At the r2SCAN level, Sr₁₀Mg₅W₂Mo₃O₃₀ [C2/m, monoclinic] shows a density of 5.75 g/cm³.

At the r2SCAN level, LaPtZn2Si [Imm2] shows a La 5d partial density of states at the Fermi level per eV per La atom of 0.95, a La 4f partial density of states at the Fermi level per eV per La atom of 0.085, a Pt 5d partial density of states at the Fermi level per eV per Pt atom of 0.29, a Zn 3d partial density of states at the Fermi level per eV per Zn atom of 0.015 and a Si 3p partial density of states at the Fermi level per eV per Si atom of 0.38.

At the r2SCAN level, Ni21In2P6 [Fm-3m] shows an average Bader volume of Ni of 11.0 Å³, an average Bader volume of In of 15.8 Å³ and an average Bader volume of P of 11.8 Å³.

According to HSE06, SrBe3O4 [P-62c] has a calculated VBM–CBM gap of 5.73 eV.

According to r2SCAN, CaYRhGa [Amm2] has an elastic constant C11 of 96.8 GPa, an elastic constant C12 of 58.0 GPa, an elastic constant C13 of 57.4 GPa, an elastic constant C22 of 79.1 GPa, an elastic constant C23 of 44.8 GPa and an elastic constant C33 of 77.1 GPa.

At the r2SCAN level, Na₂Mn₂TaSe₆ [C2/m, monoclinic] shows a Ta–Se nearest-neighbor distance of 2.56 angstrom, a Mn–Se nearest-neighbor distance of 2.60 angstrom and a Na–Se nearest-neighbor distance of 2.96 angstrom.

At the r2SCAN with spin–orbit coupling level, GeSi₂O₆ [C2/c, monoclinic] shows a magnitude of the valence-band spin splitting of 0.00 meV, a spin-splitting coefficient αVB of 0.00 eV Å, a conduction band spin-splitting energy of 0.00 meV and a SOC-induced spin-splitting parameter α (conduction band) of 0.00 eV Å.

According to r2SCAN, Y₂Rh₄Ga₃Ge [P-4m2, tetragonal] has a calculated VBM–CBM gap of 0.00 eV.